Computed values

According to r2SCAN, C-site N (NC) in TiTaAlC (P-6m2, #187) (1/8 substitution) has a density of states within about 0.4 eV of the Fermi energy of 0.336 states/eV per atom.
At the r²SCAN-L level, Ni<sub>3</sub>AuInBi (P3m1, #156) shows a density of states within about 0.4 eV of the Fermi energy of 0.563 states/eV per atom.
According to PBEsol, Y<sub>2</sub>Pt<sub>10</sub>AlGa<sub>3</sub> (Amm2, #38) has a density of states within about 0.4 eV of the Fermi energy of 0.248 states/eV per atom and a mixing enthalpy with respect to I4/mmm YPt<sub>5</sub>Al<sub>2</sub> and I4/mmm YPt<sub>5</sub>Ga<sub>2</sub> of -0.005 meV/atom.
At the HSE06 level, BaPtGa<sub>2</sub> (R-3m, #166) shows a density of states within about 0.4 eV of the Fermi energy of 0.610 states/eV per atom.
According to PBEsol, Zr<sub>6</sub>Sn<sub>2</sub>O (P4/mnc, #128) has a density of states within about 0.4 eV of the Fermi energy of 0.705 states/eV per atom.
At the r2SCAN level, a neutral vacancy on the La sublattice (VLa) in CaLa<sub>2</sub>SnN (P4/mmm, #123) (30-atom host supercell) shows a density of states within about 0.4 eV of the Fermi energy of 0.338 states/eV per atom.
At the optB88-vdW level, LaSnBi2 (P4/mmm) shows a density of states within about 0.4 eV of the Fermi energy of 0.653 states/eV per atom.
At the MS-PBEl level, Ir-site Pd (PdIr) (site 3 of 4) in Hf<sub>2</sub>ZrIr<sub>9</sub> (P4/mmm, #123) (with 2.78% palladium) shows a density of states within about 0.4 eV of the Fermi energy of 0.716 states/eV per atom.
At the r²SCAN+D3(BJ) level, a neutral vacancy on the vanadium sublattice (v<sub>V</sub>) in ZrVPt<sub>6</sub> (P4/mmm, #123) (32-atom host supercell) shows a density of states within about 0.4 eV of the Fermi energy of 0.651 states/eV per atom, a spin polarization around the Fermi energy of 32.31 %, a net spin magnetic moment per cell of 3.308 μ_B and a maximum local spin moment of 1.632 μ_B.
At the revTPSS level, Ta substituting for Zr (site 1 of 2) in HfZr6In (P-6m2) (8.33% Ta) shows a density of states within about 0.4 eV of the Fermi energy of 1.026 states/eV per atom.
According to MS0, Sn substituting for Si in V6RhSi (Pm-3) (1 in 4) has a density of states within about 0.4 eV of the Fermi energy of 1.006 states/eV per atom.
At the HSE06 level, Hf<sub>7</sub>TiZn<sub>2</sub>Ge<sub>2</sub>C<sub>4</sub> (Cm, #8) (two dopants in close proximity) shows a density of states within about 0.4 eV of the Fermi energy of 0.317 states/eV per atom.
At the r2SCAN level, Ni-site Co (CoNi) in Tb<sub>2</sub>NiAs<sub>2</sub> (P6<sub>3</sub>/mmc, #194) (1/6 substitution) shows a density of states within about 0.4 eV of the Fermi energy of 0.607 states/eV per atom, a spin polarization around the Fermi energy of -53.73 %, a net spin magnetic moment per cell of 73.46 μ_B and a maximum local spin moment of 5.982 μ_B.
At the optB88-vdW level, Ba-site K (KBa) in BaPtGe (P2<sub>1</sub>3, #198) (with 25% potassium) shows a density of states within about 0.4 eV of the Fermi energy of 0.429 states/eV per atom.
At the r2SCAN level, PtGaSi (P4/nmm, #129) shows a density of states within about 0.4 eV of the Fermi energy of 0.315 states/eV per atom.
According to r2SCAN, a neutral Pd-on-Sc antisite (14-fold site) in Sc4PdAu2Ga (R-3m) (32-atom cell) has a density of states within about 0.4 eV of the Fermi energy of 0.589 states/eV per atom.
According to optB88-vdW, MnFeCoPt (P4mm, #99) has a density of states within about 0.4 eV of the Fermi energy of 1.226 states/eV per atom, a spin polarization around the Fermi energy of 0.84 % and a maximum local spin moment of 2.799 μ_B.
According to WC, a neutral Ti-on-Al antisite defect (TiAl) (6-fold site) in Ti<sub>3</sub>Al<sub>3</sub>Si<sub>2</sub>C<sub>4</sub> (P-3m1, #164) (48-atom host supercell) has a density of states within about 0.4 eV of the Fermi energy of 0.241 states/eV per atom.
According to LDA, Mg-site P (PMg) in güggenite (MgCu<sub>2</sub>O<sub>3</sub>) (with 12.5% phosphorus) has a density of states within about 0.4 eV of the Fermi energy of 0.438 states/eV per atom.
At the mBEEF level, Pd-site Ag (AgPd) (next to 3 Ga, 4 Pd, 3 Sc and 1 Zr) in ScZrPd<sub>4</sub>Ga<sub>2</sub> (P-6m2, #187) (1/16 substitution) shows a density of states within about 0.4 eV of the Fermi energy of 0.529 states/eV per atom.
At the PBEsol level, a neutral B vacancy in SrIr2B2 (Fddd) (30-atom cell) shows a density of states within about 0.4 eV of the Fermi energy of 0.249 states/eV per atom.
At the r²SCAN+SOC level, ScTiNi (P-62m, #189) shows a density of states within about 0.4 eV of the Fermi energy of 0.774 states/eV per atom.
At the HISS level, Zr<sub>6</sub>BI<sub>12</sub> (R-3, #148) shows a density of states within about 0.4 eV of the Fermi energy of 0.148 states/eV per atom.
According to LDA, Zr<sub>3</sub>Cr<sub>8</sub>Al (P3m1, #156) has a density of states within about 0.4 eV of the Fermi energy of 1.033 states/eV per atom.
At the LDA level, FePt<sub>2</sub>Mn (Cmmm, #65) shows a density of states within about 0.4 eV of the Fermi energy of 1.133 states/eV per atom, a spin polarization around the Fermi energy of -37.05 % and a maximum local spin moment of 3.595 μ_B.
At the BEEF-vdW level, Al-site In (InAl) (site 1 of 3) in TiAl<sub>5</sub> (C2/m, #12) (1/30 substitution) shows a density of states within about 0.4 eV of the Fermi energy of 0.644 states/eV per atom.
According to r2SCAN, a neutral vacancy on the Al sublattice (VAl) (site 3 of 3) in AgAl<sub>5</sub> (P4/mmm, #123) (24-atom host supercell) has a density of states within about 0.4 eV of the Fermi energy of 0.371 states/eV per atom.
At the PBEsol level, In substituting for Ag (6-fold site) in Zr3Ag3S8 (R-3m) (1 in 6) shows a density of states within about 0.4 eV of the Fermi energy of 0.131 states/eV per atom.
According to HISS, Ca<sub>3</sub>LaGe<sub>2</sub> (Pmc2<sub>1</sub>, #26) has a density of states within about 0.4 eV of the Fermi energy of 0.558 states/eV per atom.
According to PBEsol, a neutral vacancy on the S sublattice (v<sub>S</sub>) (next to 2 In, 1 Mg and 1 V) in Mg<sub>2</sub>VIn<sub>3</sub>S<sub>8</sub> (R-3m, #166) (28-atom host supercell) has a density of states within about 0.4 eV of the Fermi energy of 0.240 states/eV per atom, a spin polarization around the Fermi energy of 74.99 %, a net spin magnetic moment per cell of 5.644 μ_B and a maximum local spin moment of 2.169 μ_B.
At the BLYP level, Y substituting for Ba (9-fold site) in Ba5V5O14 (P-3m1) (1 in 5) shows a density of states within about 0.4 eV of the Fermi energy of 0.372 states/eV per atom, a spin polarization around the Fermi energy of 57.58 %, a net spin magnetic moment per cell of 5.893 μ_B and a maximum local spin moment of 2.046 μ_B.
At the r2SCAN level, MgLaGa<sub>2</sub>Al (I-4m2, #119) shows a density of states within about 0.4 eV of the Fermi energy of 0.410 states/eV per atom.